Computed values

| crystal | functional | log10 of the hole concentration in cm⁻³ | acceptor level measured from the valence-band edge [eV] | decimal logarithm of the solubility in atoms per cubic centimetre | supersaturation of the dopant [eV] |
|---|---|---|---|---|---|
| 4H-SiC, doped with 10^19.5 cm⁻³ Al and 10^19 cm⁻³ N, grown at 1800 °C with anion share 0.7 | r2SCAN | 18.39 | 0.160 | 20.26 | -0.390 |